Calculated properties

bilayer of ZrSSe (Se-Zr-S from the bottom) on ZrSSe (S-Zr-Se from the bottom) in AbC AcB stacking, stacking listed bottom to top, anions in uppercase | HSE06 on r2SCAN+rVV10 geometries (remark: not checked against measurements) | site-averaged interlayer electrostatic potential difference φ_upper − φ_lower 52.4 mV
the reaction SiHI3* → SiHI2* + I* on Co/Si-terminated CoSi2(110) | harmonic transition-state theory on RPBE//rev-vdW-DF2 (remark: an earlier saddle may be higher; it probably has a faster way to split; no saddle, and the path may rise further; the reactant is unbound in this method, so this means little) | log₁₀ of the forward rate constant k_f (s⁻¹) at 200 °C 9.7 | log₁₀ of the forward rate constant k_f (s⁻¹) at 300 °C 10.3 | log₁₀ of the forward rate constant k_f (s⁻¹) at 400 °C 10.6
Ge-Ge bond-breaking step in germanium etching by aqueous F⁻ (cluster model Ge(GeH3)(OH)2-GeH3), extra explicit waters: 2, etchant: 1 M, mechanism: associative | r2SCAN-D4/SMD//B3LYP-D4 (remark: this method missed its lab check; the change with temperature is unreliable; ωB97M-V's barriers for Ge and SiGe are far above those from measured etch rates) | log10 of the pseudo-first-order Eyring rate constant per bond in s⁻¹ at 80 °C and 1 mol/L etchant -1.4
bare Ru(0001) surface, surface Ru atom (bonded to 9 Ru, and to C of the adsorbate; level with the adsorbate-free surface's top heavy atom; one of 9 alike) beside the adsorbed product of the step AlMe2* → AlMe* + Me* (earlier: AlMe3 monomer dissociates at its bond to Me), coverage 0.99 × 10¹⁴ cm⁻² | RPBE ΔSCF on r2SCAN+rVV10 geometries (remark: its lab check passed, but had no case like this; one Me had left the Al atom beforehand, which the equation doesn't show; the product may have lower forms) | E_B(Ru 3d5/2) (E_F = 0, calibrated to one experimental line) 279.80 eV | Ru 3d5/2 binding energy shift relative to the substrate peak -0.19 eV